| compound | symmetry | method | result |
|---|---|---|---|
| Re2Mo2S3Se2Te3 | No. 8 | PBE+D3(BJ) | D_calc 8.269 g/cm³; mean NN distance 2.488 Å; cell length a 26.59 Å; b 3.252 Å; c lattice constant 5.649 Å; angle between the a and c axes of the conventional cell 99.04 ° |
| Sc3Y2InAl3N9 | No. 157 | DFT (PBEsol) | D_calc 5.293 g/cm³; mean NN distance 2.169 Å; cell length a 5.456 Å; c lattice constant 7.722 Å; average bond length from In to its 6 closest atoms 2.329 Å; average bond length from Y to its 6 closest atoms 2.339 Å |
| Al3InP2As2 | P1 | r2SCAN meta-GGA | D_calc 3.703 g/cm³; mean NN distance 2.415 Å; cell length a 6.956 Å; b 8.022 Å; c lattice constant 8.023 Å; average bond length from In to its 4 closest atoms 2.565 Å |
| Ge2SbGaTe2Se3 | P3m1 | rVV10 | D_calc 5.691 g/cm³; mean NN distance 2.846 Å; cell length a 4.130 Å; c lattice constant 16.37 Å; average bond length from Te to its 3 closest atoms 2.876 Å; average bond length from Se to its 3 closest atoms 2.852 Å |
| ordered BaSi1.75Ge0.25 | No. 5 | DFT (PBEsol) | D_calc 4.495 g/cm³; mean NN distance 2.669 Å; cell length a 6.537 Å; b 14.15 Å; c lattice constant 6.539 Å; angle between the a and c axes of the conventional cell 90.97 ° |
| Ag4Li3Zn | Im-3m | r2SCAN meta-GGA | D_calc 7.079 g/cm³; mean NN distance 2.702 Å; cell length a 6.239 Å; average bond length from Zn to its 8 closest atoms 2.702 Å; average bond length from Li to its 8 closest atoms 2.702 Å |
| Bi4Sb4S6Te5Se | No. 6 | PBE+D3(BJ) | D_calc 6.631 g/cm³; mean NN distance 2.826 Å; cell length a 7.132 Å; b 4.114 Å; c lattice constant 19.20 Å; angle between the a and c axes of the conventional cell 97.16 ° |
| AlPb | P4/mmm | DFT (PBEsol) | D_calc 8.058 g/cm³; mean NN distance 3.191 Å; average bond length from Pb to its 12 closest atoms 3.252 Å; average bond length from Al to its 12 closest atoms 3.252 Å |
| ordered Al0.25Ga0.75Sb | No. 215 | DFT (PBE) | D_calc 4.994 g/cm³; mean NN distance 2.692 Å; cell length a 6.219 Å; average bond length from Ga to its 4 closest atoms 2.692 Å; average bond length from Al to its 4 closest atoms 2.695 Å |
| aluminum gallium phosphide Al2GaP3 | No. 36 | DFT (PBE) | D_calc 2.870 g/cm³; mean NN distance 2.381 Å; cell length a 11.66 Å; b 6.729 Å; c lattice constant 6.389 Å; average bond length from Ga to its 4 closest atoms 2.388 Å |
| Bi3SbS2TeSe3 | No. 8 | r2SCAN+D3(BJ) | D_calc 6.852 g/cm³; mean NN distance 2.826 Å; cell length a 19.59 Å; b 4.116 Å; c lattice constant 7.129 Å; angle between the a and c axes of the conventional cell 96.86 ° |
| Zr2SiGeO8 | No. 82 | DFT (PBEsol) | D_calc 5.631 g/cm³; mean NN distance 1.790 Å; cell length a 4.805 Å; c lattice constant 10.50 Å; average bond length from Ge to its 4 closest atoms 1.772 Å; average bond length from Si to its 4 closest atoms 1.668 Å |
| BaSrHfTiO6 | No. 216 | DFT (PBE) | D_calc 6.729 g/cm³; mean NN distance 2.176 Å; cell length a 8.145 Å; average bond length from Ti to its 5 closest atoms 1.988 Å; average bond length from Hf to its 5 closest atoms 2.084 Å |
| tantalum zirconium niobium nitride Ta3Zr2NbN3 | No. 8 | r2SCAN meta-GGA | D_calc 11.25 g/cm³; mean NN distance 2.175 Å; cell length a 5.411 Å; b 9.321 Å; c lattice constant 5.034 Å; angle between the a and c axes of the conventional cell 90.39 ° |
| TiVWNbO8 | No. 47 | DFT (PBEsol) | D_calc 6.505 g/cm³; mean NN distance 1.961 Å; cell length a 2.890 Å; b 6.587 Å; c lattice constant 6.752 Å; average bond length from W to its 6 closest atoms 1.983 Å |
| Ge5C3 | No. 215 | DFT (PBE) | D_calc 5.574 g/cm³; mean NN distance 2.107 Å; cell length a 4.918 Å; average bond length from Ge to its 4 closest atoms 2.165 Å |